Computed values

| Compound | Symmetry | System | Method | Remark | Softest optical mode frequency at q = 0 (negative if unstable) [cm^-1] |
|---|---|---|---|---|---|
| ReRu₂Si | Fm-3m, #225 | - | GGA-PBEsol | - | -47.86 |
| zinc-blende CdTe | F-43m | -1% biaxial strain in the (001) plane | GGA-PBEsol | - | 142.7 |
| Ag₂GaAlO₄ | P-3m1, #164 | - | SevenNet-l3i5 (machine-learned potential) | - | 41.18 |
| LiAgIn₂Te₄ | I-4, #82 | - | PET-OMat-S (machine-learned potential) | - | 31.80 |
| L11 NiCu | R-3m | at 1.5 GPa | GGA-PBEsol | - | 139.4 |
| Co₃Pt₄Sn₄ | P3m1, #156 | - | SevenNet-0 (machine-learned potential) | - | 19.76 |
| Rb2SiBrI5 | I4mm | - | MACE-MPA-0 (machine-learned potential) | - | -28.74 |
| dimagnesium plumbide (Mg₂Pb) | Fm-3m, #225 | under uniaxial strain of +1.5% in the [001] direction | PW91 | - | 154.9 |
| Nb₃MoSi₄ | Pm, #6 | - | MACE-MPA-0 (machine-learned potential) | - | 83.15 |
| CsLiI₂ | P-3m1, #164 | - | GGA-PBEsol | - | 49.83 |
| Ba4Zr3SnO12 | P4/mmm | -2% biaxial strain in the (001) plane | rigid-ion Morse (force field) | - | 66.27 |
| CoPd₃Si₄ | Pm, #6 | - | PET-OMat-S (machine-learned potential) | - | 97.79 |
| SrTl | Pm-3m, #221 | -1.2% (001) biaxial strain | MACE-MPA-0 (machine-learned potential) | - | 83.89 |
| PbMg₃S₄ | R3m, #160 | - | MACE-MPA-0 (machine-learned potential) | - | 17.10 |
| Mo₄S₇Se | Cm, #8 | - | MACE-MPA-0+D3(BJ) (machine-learned potential) | - | 25.10 |
| thallium bismuth ditelluride (TlBiTe₂) | R-3m, #166 | - | GGA-PBEsol | - | 49.16 |
| Bi2Pd | I4/mmm | -3.6% uniaxial strain along [110], other dimensions held | LDA | - | 40.61 |
| Mg₂CdCu₃O₆ | P3m1, #156 | - | PET-OMat-S (machine-learned potential) | - | -186.5 |
| lutetium orthotantalate (LuTaO₄) | R-3m, #166 | - | GGA-PBE | - | -66.55 |
| Ge₂Si | C2/m, #12 | under 2 GPa pressure | LDA | - | 88.16 |
| germanium(II) sulfide (GeS) | - | two-dimensional (2D) nanosheet, both in-plane lattice constants changed by -0.5% | GGA-PBE | - | 85.22 |
| MoWGe₂ | P2₁, #4 | - | PET-OMAD-S (machine-learned potential) | - | 90.35 |
| Al₃SbAs₂ | P3m1, #156 | - | GGA-PBEsol | - | 50.51 |
| CoNiSi₂ | P4/mmm, #123 | - | GGA-PBEsol | - | 119.8 |
| La₂NiAlO₆ | C2/m, #12 | - | MACE-MPA-0 (machine-learned potential) | - | 74.49 |
| ThGeSe | I4/mmm, #139 | at the lattice parameters of ThGeTe | PET-MAD-S 1.6 (machine-learned potential) | - | 11.94 |
| YSc2AlN4 | C2/m | - | PET-MAD-S 1.6 (machine-learned potential) | - | 28.75 |
| Bi₄Te₂Se | R-3m, #166 | under uniaxial strain of +1.6% in the [1-100] direction | PBE+D3(BJ) | - | 30.26 |
| copper(I) aluminate (CuAlO₂) | P4/mmm, #123 | - | PBE+D3(BJ) | - | -336.6 |
| MgCuF3 | P2/m | - | GGA-PBE | - | 75.89 |
| HgZnS₂ | P3m1, #156 | - | LDA | - | 38.15 |
| SnGeTe₂ | - | two-dimensional (2D) nanosheet, both in-plane lattice constants changed by +1% | PET-MAD-S 1.6 (machine-learned potential) | doubtful: it relaxed to a cell whose proportions differ from the given one's by over 8% | 49.65 |